Cs₂ReF₆ (P-3m1), +1.5% equibiaxial strain in (0001), other strain components zero
functional: DFT (r2SCAN)
largest spin moment on one atom: 2.570 μB
energy relative to the unstrained cell: 0.743 meV/atom
mean in-plane stress, positive in tension: 0.935 GPa